Calculated properties

compound	case	theory	remark	result
Ta diffusion along the Cu(111)/β-Si3N4(0001) coincidence interface	matched at 9:1 surface cells, rotated by 0°, Si3N4 strained by -0.3% and -0.3%	r2SCAN meta-GGA	this method missed its lab check; an idealized interface	energy of the substitutional Ta above the most stable state of Ta there 0.00 eV; energy of the pair of substitutional Ta and a vacancy on Cu sites above the most stable state of Ta there 0.06 eV; energy of the Ta interstitial or interstitialcy above the most stable state of Ta there 0.39 eV
Ta diffusion within the Σ5 symmetric tilt grain boundary with (210) boundary plane and [001] tilt axis in fcc Rh	-	DFT (PBEsol)	the same calculation in r2SCAN missed its lab check	energy of the substitutional Ta above the most stable state of Ta there 0.00 eV; energy of the pair of substitutional Ta and a vacancy on Rh sites above the most stable state of Ta there 0.98 eV; energy of the Ta interstitial or interstitialcy above the most stable state of Ta there 1.12 eV